Formula & Space group & System & Functional & Result \\
\hline
ZrNiZnAl & P-3m1 & on the lattice of ZrNiAuAl & r2SCAN & ⟨dNN⟩ 2.584 angstrom; average nearest-neighbor distance at the 11-coordinate Zn site 2.828 angstrom \\
TiNiGe & Pnma & +1.5% biaxial strain in the (001) plane, other dimensions held & r2SCAN & ⟨dNN⟩ 2.461 angstrom; minimum first-shell coordination distance d_min of Ti 2.636 angstrom; maximum first-shell bond length around titanium 3.015 angstrom \\
orthorhombic CaNiZn & #74 & on the lattice of CaNiAu & r2SCAN & ⟨dNN⟩ 2.745 angstrom; average nearest-neighbor distance at the 12-coordinate Zn site 2.906 angstrom \\
Zn2SSe & I-42d & +1% biaxial strain in the (110) plane, other dimensions held & HSE06 & ⟨dNN⟩ 2.397 angstrom; minimum first-shell coordination distance d_min of Zn 2.372 angstrom; maximum first-shell bond length around zinc 2.480 angstrom \\
rhombohedral MoPd₃ & #166 & +2.25% shear strain between [1-100] and [11-20] & r2SCAN & ⟨dNN⟩ 2.728 angstrom; minimum first-shell coordination distance d_min of Pd 2.725 angstrom; maximum first-shell bond length around palladium 2.827 angstrom \\
orthorhombic K₂TlCl₃ & #71 & +1.5% biaxial strain in the (100) plane, other dimensions held & HSE06 & ⟨dNN⟩ 3.205 angstrom; minimum first-shell coordination distance d_min of Tl 3.248 angstrom; maximum first-shell bond length around thallium 3.276 angstrom \\
rhombohedral SrPtCuZn & #160 & +2.4% uniaxial strain along [1-100], other dimensions held & r2SCAN & ⟨dNN⟩ 2.646 angstrom; minimum first-shell coordination distance d_min of Sr 2.940 angstrom; maximum first-shell bond length around strontium 3.767 angstrom \\
cubic CdPd₂Cu & #225 & on the lattice of ZnPd2Cu & r2SCAN & ⟨dNN⟩ 2.598 angstrom; average nearest-neighbor distance at the 8-coordinate Cd site 2.598 angstrom \\
monoclinic Zr₂W & #12 & on the lattice of Ti2W & PBEsol & ⟨dNN⟩ 2.675 angstrom; avg. 1NN shell distance (Zr site) 2.937 angstrom \\
tetragonal Sr₂Zn₂BiSbF₂ & #99 & on the lattice of Ba2Zn2BiSbF2 & r2SCAN & ⟨dNN⟩ 2.691 angstrom; average nearest-neighbor distance at the 4-coordinate Sr site 2.583 angstrom \\
orthorhombic ordered Al₀.₅In₀.₅Sc & #63 & on the lattice of MgSc2In & r2SCAN & ⟨dNN⟩ 3.066 angstrom; average nearest-neighbor distance at the 12-coordinate Al site 3.176 angstrom \\
tetragonal Sr₂CdO₂ClBr & #107 & on the lattice of Sr2ZnO2ClBr & r2SCAN & ⟨dNN⟩ 2.476 angstrom; average nearest-neighbor distance at the 4-coordinate Cd site 2.041 angstrom \\
orthorhombic BeZn₄SeTe₄ & #44 & +1.5% biaxial strain in the (100) plane, other dimensions held & r2SCAN & ⟨dNN⟩ 2.568 angstrom; minimum first-shell coordination distance d_min of Zn 2.516 angstrom; maximum first-shell bond length around zinc 2.661 angstrom \\
tetragonal FeNiAl₂ & #123 & on the lattice of FePdAl2 & r2SCAN & ⟨dNN⟩ 2.523 angstrom; average nearest-neighbor distance at the 14-coordinate Ni site 2.742 angstrom \\
monoclinic PtSnSeS₂ & #12 & -2.25% biaxial strain in the (010) plane, other dimensions held & r2SCAN+rVV10 & ⟨dNN⟩ 2.384 angstrom; minimum first-shell coordination distance d_min of S 2.339 angstrom; maximum first-shell bond length around sulfur 2.429 angstrom \\
trigonal TlCdRhBr₆ & #149 & on the lattice of TlCdRhCl6 & HSE06 & ⟨dNN⟩ 2.563 angstrom; average nearest-neighbor distance at the 2-coordinate Br site 2.584 angstrom \\
tetragonal SrMnSn & #129 & on the lattice of BaMnSn & r2SCAN+rVV10 & ⟨dNN⟩ 3.100 angstrom; average nearest-neighbor distance at the 8-coordinate Sr site 3.502 angstrom \\
cubic Sc₂CuPd & #225 & on the lattice of Sc2PtPd & r2SCAN & ⟨dNN⟩ 2.846 angstrom; average nearest-neighbor distance at the 8-coordinate Cu site 2.846 angstrom \\
orthorhombic InGa₂P₃ & #20 & on the lattice of InGa2As3 & r2SCAN & ⟨dNN⟩ 2.487 angstrom; average nearest-neighbor distance at the 4-coordinate P site 2.519 angstrom \\
tetragonal Ag₈Al & #139 & +3% biaxial strain in the (110) plane, other dimensions held & r2SCAN & ⟨dNN⟩ 2.885 angstrom; minimum first-shell coordination distance d_min of Al 2.896 angstrom; maximum first-shell bond length around aluminum 2.956 angstrom \\
3R-WS2 & R3m & +2.4% biaxial strain in the (0001) plane, other dimensions held & rev-vdW-DF2 & ⟨dNN⟩ 2.435 angstrom; minimum first-shell coordination distance d_min of W 2.434 angstrom; maximum first-shell bond length around tungsten 2.435 angstrom \\
rhombohedral HfTeH₂ & #166 & on the lattice of HfSeH2 & r2SCAN+D3(BJ) & ⟨dNN⟩ 2.209 angstrom; average nearest-neighbor distance at the 7-coordinate Te site 2.867 angstrom \\
YHfNO2 & I212121 & on the lattice of ScHfNO2 & HSE06 & ⟨dNN⟩ 2.075 angstrom; average nearest-neighbor distance at the 5-coordinate Y site 2.270 angstrom \\
tetragonal ordered Cd₀.₂₅Hg₀.₂₅Zn₀.₅Se & #111 & on the lattice of CdHgZn2S4 & r2SCAN & ⟨dNN⟩ 2.401 angstrom; average nearest-neighbor distance at the 4-coordinate Se site 2.446 angstrom \\
cubic NbCr₂ & #227 & on the lattice of VCr2 & r2SCAN & ⟨dNN⟩ 2.492 angstrom; average nearest-neighbor distance at the 16-coordinate Nb site 2.794 angstrom \\
monoclinic NiW₃B₄ & #8 & +5.4% shear strain between [100] and [010] & r2SCAN & ⟨dNN⟩ 2.010 angstrom; minimum first-shell coordination distance d_min of W 2.226 angstrom; maximum first-shell bond length around tungsten 2.444 angstrom \\
TiS & P-6m2 & +0.75% shear strain between [1-100] and [0001] & r2SCAN & ⟨dNN⟩ 2.468 angstrom; minimum first-shell coordination distance d_min of S 2.468 angstrom; maximum first-shell bond length around sulfur 2.486 angstrom \\
tetragonal LuTi₂InC & #123 & on the lattice of ScTi2InC & r2SCAN & ⟨dNN⟩ 2.329 angstrom; average nearest-neighbor distance at the 2-coordinate Lu site 2.235 angstrom \\
Cu2O & P43212 & - & r2SCAN & ⟨dNN⟩ 1.855 angstrom; a 3.709 angstrom; minimum Cu–neighbor distance d_min 1.855 angstrom \\
monoclinic ordered Sn₀.₂₅Si₀.₇₅ & #8 & +3% biaxial strain in the (001) plane, other dimensions held & HSE06 & ⟨dNN⟩ 2.455 angstrom; minimum first-shell coordination distance d_min of Sn 2.601 angstrom; maximum first-shell bond length around tin 2.642 angstrom \\
Li2O & P42/mnm & +3% biaxial strain in the (001) plane, other dimensions held & PBEsol & ⟨dNN⟩ 1.932 angstrom; minimum first-shell coordination distance d_min of O 1.932 angstrom; maximum first-shell bond length around oxygen 1.947 angstrom \\
monoclinic PbHg₃TeSe₃ & #8 & on the lattice of CdHg3TeSe3 & r2SCAN & ⟨dNN⟩ 2.653 angstrom; average nearest-neighbor distance at the 4-coordinate Pb site 3.048 angstrom \\